First-principles data

With DFT-r2SCAN, we obtain for a neutral titanium monovacancy (site 1 of 2) in HfTi$_{2}$VO$_{8}$ [Pm, #6] (24-site supercell) (remark: doubtful) a maximum spin magnetic moment on a single atom of 0.644 μB.

Calculations on the (100) facet of MgFeF$_{4}$ [Cmmm, #65] (10.0 Å slab) with DFT-r2SCAN yield a maximum spin magnetic moment on a single atom of 3.437 μB.